CoCrTe in F-43m / PBEsol / crystal density 8.25 g/cm^3 / N(E_F) 0.85 per eV per atom
LiFeO₂ in #115 / r2SCAN+U / crystal density 3.62 g/cm^3; vs observed: LiFeO2 (cubic, Fm-3m): density 4.368 g/cm³ (single crystal)